Simulation summary

At the HSE06-D3//r²SCAN+rVV10 level, EtOH adsorbed on chlorinated rutile TiO2(110), with 2.6 terminal Cl and 2.6 bridging Cl per nm² (coverage 0.87 per nm², intact) (remark: not checked against measurements; depends on the slab's thickness) shows an adsorption energy E_ads (negative = exothermic) of -1.61 eV.
According to RPBE-D3//r²SCAN+rVV10, NH2 adsorbed on Cl-terminated Si(100)-(2×1) with one Cl per dimer atom (adsorbed as the whole molecule, 0.85 per square nanometre) (remark: not checked against measurements; at best metastable, as a reacted form is lower in r2SCAN+rVV10; a bond of the surface opens) has an adsorption energy E_ads (negative = exothermic) of -1.54 eV.
According to RPBE//rev-vdW-DF2, cyclo[C(CH2)CCHCHCH] adsorbed on Sc/Si-terminated ScSi(010) (axes c < a < b) (remark: the same calculation in rev-vdW-DF2 missed its lab check) has an energy of formation from CH4(g) and H2(g) of 7.34 eV.
According to r²SCAN+rVV10 on rescaled rev-vdW-DF2 geometries, Zn in place of one Cu atom 1.0 Å below the Al-terminated θ-CuAl2(001) surface (remark: the same calculation in rev-vdW-DF2 missed its lab check on pure metals) has a substitution energy of Zn for Cu relative to bulk Zn and bulk Cu of 0.54 eV and a segregation energy relative to the equivalent site 3.5 Å below the surface (negative if this site is favored) of -0.14 eV.
According to harmonic transition-state theory on rev-vdW-DF2, W(CO)5* dissociation to W(CO)4* + CO* on Si-terminated WSi2(112) (tetragonal phase) (remark: this method missed its lab check on barriers) has a log10 of the forward rate constant in s⁻¹ at 200 °C of 6.4, a log10 of the forward rate constant in s⁻¹ at 300 °C of 7.7, a log10 of the forward rate constant in s⁻¹ at 400 °C of 8.6 and a log10 of the reverse rate constant in s⁻¹ at 300 °C, per site at unit coverages of 3.7.
At the r²SCAN molecular dynamics level, one impact of a neutral 15 eV Ar atom on bare m-HfO2(-111) surface (incident along the normal, aimed at a point 0.1 Å from the highest atom, which is O, on a line that passes 0.10 Å from O at the top and 1.82 Å from Hf 0.9 Å below the top, slab at 0 K) (remark: not checked against measurements; one trajectory, not a mean) shows a number of the slab's bonds left broken (between the atoms that remain, after relaxing) of 2 and a number of new bonds in the slab (between the atoms that remain, after relaxing) of 4.
According to PBEsol on HSE06 geometries, a vacant Si site paired with C-site F in 4H-silicon carbide (4H polytype, charge 0, spin 1/2, on the hexagonal site of C and the quasi-cubic site of Si, about C1 symmetry, nucleus: F with 2 Si at 1.89 to 1.94 Å, part of the defect, 3.48 Å from the atom with the most spin) (remark: in a test radical the isotropic part was over 25% off the all-electron value) has a ¹⁹F isotropic hfc constant of -5.39 MHz and a ¹⁹F dipolar hyperfine coupling T (A∥ = A_iso + 2T) of 0.99 MHz.
At the transition-state theory on optB88-vdW//r²SCAN+rVV10 (no better than guessing on published processes) level, the initial uptake of bis(ethylcyclopentadienyl)ruthenium after the inhibitor 2,2,6,6-tetramethyl-3,5-heptanedione (enol) (100 Pa; a layer with a one-molecule gap in each cell wherever it stays) on bare Ru(0001) vs. methylated a-SiO2 as a SiOCH model (2.8 nm⁻² Si-CH3, 1.4 nm⁻² OH) (p_precursor = 10 Pa) (remark: r2SCAN+rVV10 missed its lab check on sticking probabilities; first steps on ideal surfaces, not a film's selectivity; one patch of a glass that a learned potential made; the slab may have a lower form; this approach missed its lab check on selectivity; uptake on Ru(0001) is rough; uptake on SiOCH may be too high) shows a log10 of the uptake rate ratio of Ru(0001) to SiOCH at 250 °C of 14.6 and a log10 of the uptake rate ratio of Ru(0001) to SiOCH at 350 °C of 11.8.